Computed values

Formula, System, Theory, Remark, Isotropic part of the nitrogen-14 hyperfine tensor [MHz], Dipolar hyperfine coupling T of ¹⁴N (A∥ = A_iso + 2T) [MHz], Quadrupolar coupling constant CQ for nitrogen-14 [MHz], EFG asymmetry parameter η, Voronoi spin population of the atom [electrons], net s-electron spin within the atom's projector augmented-wave sphere [electrons]
β-N4Si3, "P_Si–H_i, charge +1, spin 1/2, about C1 symmetry, nucleus: N with 3 Si at 1.73 to 1.75 Å, 2.41 Å from the atom with the most spin", HSE06 hybrid DFT, this charge is never the stable one, 5.63, 2.84, -2.35, 0.05, 0.045, 0.003